Calculations on a defect pair of Ge on the Si site and P on the Si site in β-Si3N4 (net charge +1 e) with r²SCAN yield a Bader charge of N (one atom 0.8 Å from the defect's centre) of -2.08 e, a Bader charge of N (one atom 2.1 Å from the defect's centre) of -2.25 e, a Bader charge of N (one atom 2.2 Å from the defect's centre) of -2.10 e, a Bader charge of Si (mean over 2 atoms 2.6 Å from the defect's centre) of 3.11 e, a Bader charge of N (one atom 2.7 Å from the defect's centre, the lower in value of 2 sorts there) of -2.27 e and a Bader charge of N (one atom 2.7 Å from the defect's centre, the higher in value of 2 sorts there) of -2.09 e.